First-principles data

crystal & space group & theory & net spin moment [μB/atom] \\
\hline
BaZrF6 & R-3 & r2SCAN meta-GGA & 0.00 \\
tetragonal Mo2B & I4/mcm & DFT (PBE) & 0.00 \\
Nb5Ge3B & P63/mcm & r2SCAN meta-GGA & 0.00 \\
Ca3Pd13Sb2 & P4/mmm & r2SCAN meta-GGA & 0.00 \\
Heusler Ni2ZrAl & - & r2SCAN meta-GGA & 0.00 \\
LaAuSi & I41md & r2SCAN meta-GGA & 0.00 \\
CoNi2Al3 & P-3m1 & r2SCAN meta-GGA & 0.00 \\
LaRhBi & Pnma & r2SCAN+rVV10 & 0.00 \\
LiVMoO6 & Cm & r2SCAN+U & 0.00 \\
BaPt & Pm-3m & DFT (PBE) & 0.00 \\
CsScW2O8 & P-3m1 & r2SCAN meta-GGA & 0.00 \\
NiRhSb3Te & P21 & r2SCAN meta-GGA & 0.00 \\
YBiO2Cl2 & Imma & r2SCAN+D4 & 0.00 \\
HfSnO4 & Cmmm & r2SCAN meta-GGA & 0.00 \\
Ta3N5 & Cmcm & r2SCAN meta-GGA & 0.00 \\
CsAu2Ge2 & Cmcm & DFT (PBE) & 0.00 \\